We ran r2SCAN on Pd6Ba9O2 (02-21) (R-3) and found that its work function is 2.08 eV. We ran r2SCAN on D022 Al3Ta (110) and found that its work function is 4.03 eV. Experiment gives Al3Ta (phase not stated) a work function of 3 eV (1500 K, approximate). When Os4Ta3Li (102) (I4/mmm) is calculated with r2SCAN, the work function is 4.24 eV. We ran r2SCAN on TaScC (110) (Imma) and found that its work function is 3.59 eV. When IrSrBa (10-2) (P21/m) is calculated with r2SCAN+rVV10, the work function is 2.48 eV. We ran r2SCAN on the (001) surface of TaNi4Bi (P4/nmm) (no spin) and found that its work function is 3.85 eV. We ran r2SCAN on VB3 (001) (C2/m) and found that its work function is 6.46 eV. When FeTcV2 (311) (Fm-3m) is calculated with r2SCAN, the work function is 3.87 eV. We ran r2SCAN on AlGaHfGe (110) (I-4m2) and found that its work function is 4.17 eV. When the (001) surface of La2Pa2TiN5 (Immm) is calculated with r2SCAN, the work function is 2.71 eV. We ran r2SCAN+rVV10 on AcGe2 (10-11) (P6/mmm) and found that its work function is 3.65 eV. When the (11-6) surface of K2Sc6Se6S3 (P2/m) is calculated with r2SCAN, the work function is 3.18 eV.